Within DFT-r2SCAN, substitutional vanadium on the Al site in purple gold in Fm-3m, #225 (rich limits set by the pure elements or spontaneous vacancies, ignoring other compounds) (remark: not checked against measurements) is found to have a heat of solution of bulk vanadium at the Au-rich limit of 0.64 eV and a heat of solution of bulk vanadium at the Al-rich limit of 1.36 eV.
Au on Ti's site in TiSi2 in Cmcm (rich limits set by the pure elements or spontaneous vacancies, ignoring other compounds) was studied in DFT-r2SCAN (remark: not checked against measurements), where its heat of solution of bulk gold at the Ti-rich limit equals 4.39 eV and its heat of solution of bulk gold at the Si-rich limit equals 2.97 eV.
an extra Ta atom in OSG (SiCOH) in which one quarter of the bridges are CH2 (charge +3, Fermi level at mid-gap, mean over cells' lowest sites) was studied in DFT-r2SCAN (remark: not checked against measurements; the glass is a bond-switching model), where its E_sol (ref. bulk Ta) equals 8.50 eV and its insertion energy relative to an isolated Ta atom equals 0.58 eV.
Chlorine trapped by the carbon vacancy in hafnium monocarbide in Fm-3m, #225 (Cl next to 6 Hf, including the vacancy's formation, Cl taken from HCl with release of H2, removed C referred to the pure element) was studied in PBEsol on rescaled r2SCAN geometries (remark: not checked against measurements), where its solution energy without ZPE correction equals 1.25 eV and its ZPE-corrected solution energy (ZPE from r2SCAN) equals 1.26 eV.
Substitutional K on the Ti site in Ti2CN in I41/amd, #141 (an ordered alloy) was studied in optB86b-vdW on r2SCAN geometries (remark: not checked against measurements), where its K impurity formation energy, referenced to bulk K and bulk Ti equals 8.70 eV.
Substitutional Mo on the Ru site in ruthenium monosilicide in Pm-3m, #221 (rich limits set by the pure elements or spontaneous vacancies, ignoring other compounds) was studied in optB86b-vdW on r2SCAN geometries (remark: not checked against measurements; may not be converged with the cell's size), where its heat of solution of bulk molybdenum at the Ru-rich limit equals 0.07 eV and its heat of solution of bulk molybdenum at the Si-rich limit equals -0.53 eV.
An interstitial Sb atom in tungsten monocarbide in P-6m2, #187 was studied in optB86b-vdW on r2SCAN geometries (remark: not checked against measurements; it pushes an atom of C off its site), where its dissolution energy of Sb, referenced to bulk Sb equals 12.76 eV.
Within DFT-r2SCAN, chlorine trapped by the boron vacancy in hafnium diboride in P6/mmm, #191 (Cl next to 1 B, including the vacancy's formation, Cl taken from HCl with release of H2, removed B referred to the pure element) (remark: not checked against measurements) is found to have a solution energy without ZPE correction of 10.07 eV and a dissolution energy including zero-point vibrational energy of 10.08 eV.
an extra Rh atom in amorphous Y2Si2O7 (charge +2, Fermi level at mid-gap, mean over cells' lowest sites) was studied in HSE06 on r2SCAN geometries (remark: not checked against measurements; a learned potential made the glass), where its insertion energy relative to an isolated Rh atom equals -2.38 eV.
Interstitial Fe in IrO2 in P42/mnm was studied in PBEsol on r2SCAN geometries (remark: not checked against measurements), where its dissolution energy of Fe, referenced to bulk Fe equals 2.42 eV.
Within r2SCAN+rVV10, one CH4 molecule in GeSe2 glass (at one cell's lowest site, centred 3.45 Å from the nearest atom of the undisturbed glass, closest contact H to Se 2.98 Å) (remark: not checked against measurements; a learned potential made the glass) is found to have an E_sol (vs. free gas, < 0 if bound) of -0.29 eV and a zero-point correction to the dissolution energy of 0.03 eV.
Within optB86b-vdW on r2SCAN geometries, Mo on Ir's site in IrSi in Pnma (rich limits set by the pure elements or spontaneous vacancies, ignoring other compounds) (remark: not checked against measurements) is found to have a heat of solution of bulk molybdenum at the Ir-rich limit of 1.31 eV and a heat of solution of bulk molybdenum at the Si-rich limit of 0.01 eV.
Within optB86b-vdW on r2SCAN geometries, substitutional Ti on the Ta site in Ta4N3 in I4/mmm, #139 (vacancy-ordered rock-salt structure, the lowest of the inequivalent sites) (remark: not checked against measurements) is found to have a Ti impurity formation energy, referenced to bulk Ti and bulk Ta of -1.43 eV.
Within r2SCAN+rVV10 on r2SCAN geometries, amorphous Si4O5N2 with one added Ni atom (charge 0, mean over cells' lowest sites) (remark: not checked against measurements; a learned potential made the glass) is found to have an E_sol (ref. bulk Ni) of 1.29 eV and an insertion energy relative to an isolated Ni atom of -3.56 eV.
Within optB86b-vdW on r2SCAN geometries, substitutional Rh on the Ti site in TiTaN2 in I41/amd, #141 (an ordered alloy) (remark: not checked against measurements) is found to have a Rh impurity formation energy, referenced to bulk Rh and bulk Ti of 4.80 eV.
Within DFT-r2SCAN, interstitial Mg in Mo2N in I41/amd (remark: not checked against measurements; the host's order may not be its lowest; the perfect host can distort, which makes this less sure; the ideal crystal is unstable in this method) is found to have a dissolution energy of Mg, referenced to bulk Mg of 5.76 eV.
Ge on Ni's site in NiSi2 in Fm-3m was studied in DFT-r2SCAN (remark: not checked against measurements), where its Ge impurity formation energy, referenced to bulk Ge and bulk Ni equals 4.35 eV.
Within RPBE on r2SCAN geometries, substitutional Sb on the N site in dititanium nitride in P42/mnm, #136 (rich limits set by the pure elements or spontaneous vacancies, ignoring other compounds) (remark: not checked against measurements) is found to have a heat of solution of bulk antimony at the Ti-rich limit of 4.55 eV and a heat of solution of bulk antimony at the N-rich limit of 8.11 eV.
Within PBEsol on r2SCAN geometries, substitutional Sb on the Ni site in Ni2Al3 in P-3m1, #164 (rich limits set by the pure elements or spontaneous vacancies, ignoring other compounds) (remark: not checked against measurements; may not be converged with the cell's size) is found to have a heat of solution of bulk antimony at the Ni-rich limit of 3.40 eV and a heat of solution of bulk antimony at the Al-rich limit of 1.85 eV.
Within DFT-r2SCAN, Rh on W's site in WN in Pm-3m (remark: not checked against measurements) is found to have a Rh impurity formation energy, referenced to bulk Rh and bulk W of 2.02 eV.
Within PBEsol on r2SCAN geometries, an interstitial Ag atom in sp²-bonded a-BN (charge -1, Fermi level at mid-gap, mean over cells' lowest sites) (remark: not checked against measurements; the glass is a bond-switching model; the guest binds to a flaw of the glass in some cells; the glass settled further in some cells; charge or spin leaves the guest in some cells) is found to have an E_sol (ref. bulk Ag) of 2.09 eV and an insertion energy relative to an isolated Ag atom of -1.00 eV.
Within optB86b-vdW on r2SCAN geometries, substitutional Rh on the Nb site in niobium subnitride in P-31m, #162 (remark: not checked against measurements) is found to have a Rh impurity formation energy, referenced to bulk Rh and bulk Nb of 2.13 eV.
gold interstitial in hydrogenated silicon nitride glass (SiN:H), 20 at.% hydrogen (charge +2, Fermi level at mid-gap, mean over cells' lowest sites) was studied in DFT-r2SCAN (remark: not checked against measurements; the glass is a bond-switching model; an electronic state is unsure; charge or spin leaves the guest in some cells; the guest binds to a flaw of the glass in some cells), where its E_sol (ref. bulk Au) equals 4.10 eV and its insertion energy relative to an isolated Au atom equals 0.67 eV.
Within optB86b-vdW on r2SCAN geometries, Sb on Si's site in Mo3Si in Pm-3n (rich limits set by the pure elements or spontaneous vacancies, ignoring other compounds) (remark: not checked against measurements) is found to have a heat of solution of bulk antimony at the Mo-rich limit of 0.68 eV and a heat of solution of bulk antimony at the Si-rich limit of 1.90 eV.